Q: What does GAM give for KNO2 [C2] (remark: without LO-TO splitting)?
A: The ω_max(Γ) is 1386 cm^-1.

Task: estimate the PET-MAD-S 1.6+D3(BJ) (machine-learned potential) result for In4AlGaP2As4 [Cm] (+1.5% (001) biaxial strain).
Answer: cell volume per atom 25.8 Å³/atom

Task: estimate the rVV10 result for HfWSSe3 [P3m1].
Answer: density of states within about 0.2 eV of the Fermi energy 0.240 states/eV per atom, Hill shear modulus 22.51 GPa, VRH Young's modulus 58.10 GPa, elastic stiffness coefficient c11 140.9 GPa, elastic stiffness coefficient c12 51.58 GPa and elastic stiffness coefficient c13 11.62 GPa

Q: What does PET-OMAD-S (machine-learned potential) give for TiCuAl6 [Fm-3m]?
A: The cell volume per atom is 15.1 Å³/atom.

Task: estimate the r²SCAN result for FePdPt2 [P4/mmm] (+1.5% [110] uniaxial strain, lateral dimensions fixed).
Answer: density of states within about 0.2 eV of the Fermi energy 0.655 states/eV per atom, average Fermi velocity 3.909 10⁵ m/s, maximum site-projected spin moment 3.585 μB, total energy per atom referenced to zero strain 3.483 meV/atom and applied uniaxial stress (σ > 0 for tension) 4.990 GPa

Q: What does LDA give for CsK2LaI6 [R3] (remark: doubtful)?
A: The hole effective mass (harmonic mean over directions) is 4.894 m₀.

Task: estimate the r²SCAN result for Cd4S2SeTe [Cm] (remark: without LO-TO splitting).
Answer: ω_max(Γ) 265 cm^-1

Task: estimate the GGA-PBEsol result for AgGeBi [P3m1] (remark: without LO-TO splitting).
Answer: ω_max(Γ) 181 cm^-1